Compound & Space group & Method & Remark & Result \\
\hline
ScAgSn2 & P4/mmm & r²SCAN & - & volume 21.6 Å³/atom \\
pyrochlore Sn$_2$Tm$_2$O$_7$ & - & HSE06 & 4f levels left out & calculated band gap 4.56 eV \\